First-principles data

Sn substituting for Mg in MgTiGa2 (space group P4/mmm) (1 in 8) was studied in r2SCAN, where its a equals 4.090 angstrom, its unit cell dimension c equals 3.918 angstrom, its average nearest-neighbor distance at the 12-coordinate dopant site equals 2.887 angstrom and its ΔV_atom/V_atom equals 1.261 %.
A neutral H interstitial in HfRh6Ge3P (space group P-6m2) (33-atom cell, from the pure elements) was studied in r2SCAN-L (remark: doubtful: it includes the strain energy of another functional's geometry), where its E_form equals 0.5 eV.
Within PBEsol, CsHg2TlTe2Se2 (space group C2) (remark: doubtful: two programs disagree under PBEsol) is found to have a harmonic mean of the directional hole effective masses of 0.825 m_0.
Within HISS, Tl_{In} in delafossite silver indium oxide (1 out of 7) is found to have a computed widest band gap in the vicinity of the Fermi level of 2.278 eV and a computed HOMO-LUMO gap of 2.278 eV. In the lab, undoped AgInO2 (R-3m) shows a band gap of 2.0 eV.
Within r2SCAN+SOC, the (100) face of tetragonal BaZn₂AsSb (space group P4/nmm) (thickness t = 7.3 Å) is found to have a work function of 3.7 eV.
monoclinic RbHgF₂Br (space group P2₁/m) was studied in PBEsol (remark: doubtful), where its harmonic mean of the directional hole effective masses equals 6.784 m_0.
Zn_{Si} in hexagonal YCuSi (yttrium copper silicide) (space group P6₃/mmc) (1 out of 8) was studied in PET-OMat-S (machine-learned potential), where its substitution energy E_sub equals 1.3 eV.
Within SevenNet-0 (machine-learned potential), the (10-10) surface of AgMnSe2 (space group P-3m1) (9.8 Å film) is found to have a surface energy per unit area of 0.2 J/m².